Computed values

| Compound | Symmetry | Theory | Magnetization M [Bohr magnetons per atom] |
|---|---|---|---|
| monoclinic NaPO3 (sodium metaphosphate) | C2/c | r²SCAN | 0.0 |